Calculated properties

At the PBEsol (partly with r²SCAN force constants) + T-matrix and Boltzmann transport level, interstitial Al in wurtzite GaN (P63mc) (charge +3, no free-carrier scattering, 1e20 defects/cm³, averaged over directions) (remark: the same calculation in r2SCAN missed its lab check on dopants that give free carriers; the defect's scattering is probably a little low) shows a lattice thermal conductivity κ_L at 300 K with the defect modeled as a massless force-constant perturbation of 73.6 W m⁻¹ K⁻¹.